Computed values

gaseous Co(dmp)3, dmp: 3-dimethylaminopropyl by r2SCAN-D4//PBE0-D3(BJ) (remark: a ground state's spin is unsure) → E(S = 1) − E(S = 0) 14.3 kJ mol⁻¹